Sn substituting for Al at the Σ5 (310)[001] symmetric tilt grain boundary in CsCl-type RuAl, substituting for Al 3.2 Å from the boundary plane, one solute atom per 0.84 nm²
functional: r²SCAN
remark: not checked against measurements
energy of the segregated solute minus that of the solute on a substitutional site in bulk RuAl: 0.14 eV

thermal ALD cycle CoH(PF$_3$)$_4$ → purge → Al(CH$_3$)$_3$ → purge for CoAl on the Al/Co-terminated (110) surface of CoAl, doses: 10 Pa for 2 s then 100 Pa for 10 s, with 5 s purges
functional: a mean-field microkinetic model on rev-vdW-DF2 (worse than guessing on published processes)
remark: this model missed its lab check; growth from the precursor alone may be false; no growth of CoAl, with solid C favoured; that may be false, as this functional puts deposition too far uphill
net per-cycle Al growth at 100 °C: 0.00 atoms/nm²
net per-cycle Co growth at 100 °C: 0.00 atoms/nm²

gas-phase dissociative electron attachment e⁻ + HfCp2H2 → HfCpH2 + Cp⁻
functional: B2GP-PLYP-D3(BJ)//ωB97X-D3(BJ)
remark: not checked against measurements
thermochemical onset at 0 K: 3.25 eV

F_O in a-In$_2$O$_3$, site: O, original bonds: In 2.05/2.11/2.20/2.23 Å, Fermi level: CBM, reference states: ½F$_2$ and ½O$_2$
functional: DD-PBE0
remark: a learned potential made the glass; not checked against measurements; one site in one model
ΔE$_f$ (charge +1): -1.19 eV